We ran DD-PBE0 on HSE06 geometries on a Cd interstitial in Si (charge +1, spin 1/2, about Td symmetry, nucleus: Si with 4 Si at 2.36 Å, 7.08 Å from the atom with the most spin, mean of 4 alike) (remark: this charge is never the stable one; probably depends on the cell's size; the isotropic part lacks core polarization) and found that its A_iso(²⁹Si) is -4.63 MHz and its A_dip(²⁹Si) (A∥ = A_iso + 2A_dip) is -0.01 MHz. When B on C's site next to O on C's site in 4H-SiC in P63mc (4H polytype, charge 0, spin 1/2, on the hexagonal site of C and the quasi-cubic site of C, about Cs symmetry, nucleus: Si with 4 C at 1.88 to 1.89 Å, 2.91 Å from the atom with the most spin) is calculated with PBEsol on HSE06 geometries (remark: the isotropic part lacks core polarization), the A_iso(²⁹Si) is -16.4 MHz and the A_dip(²⁹Si) (A∥ = A_iso + 2A_dip) is -1.80 MHz. We ran PBEsol on HSE06 geometries on B on Si's site in beta-Si3N4 in P63/m (charge 0, spin 1/2, about Cs symmetry, nucleus: Si with 4 N at 1.72 to 1.81 Å, 1.81 Å from the atom with the most spin, mean of 2 alike) (remark: the isotropic part lacks core polarization) and found that its A_iso(²⁹Si) is 18.5 MHz and its A_dip(²⁹Si) (A∥ = A_iso + 2A_dip) is 0.23 MHz. When a Cu interstitial complexed with Si-site Al in alpha-quartz SiO2 (charge -1, spin 1/2, about C2 symmetry, nucleus: Si with 4 O at 1.65 to 1.72 Å and 1 Cu at 2.30 Å, 2.3 Å from the atom with the most spin) is calculated with r2SCAN on HSE06 geometries (remark: this charge is never the stable one; the isotropic part lacks core polarization), the A_iso(²⁹Si) is -291 MHz and the A_dip(²⁹Si) (A∥ = A_iso + 2A_dip) is -20.4 MHz.